Simulation summary

## RbUO3Cl [P2_1/m], (101) surface plane, outermost layer Cl (out of UCl), subsurface O, U (out of UCl) and O, from the bulk band edges
DFT-r2SCAN results
ionization potential (IP): 7.5 eV

## pinchite (Hg5O4Cl2), (010) surface plane, outermost layer Hg, subsurface HgO2, from the bulk band edges
DFT-r2SCAN results
ionization potential (IP): 6.2 eV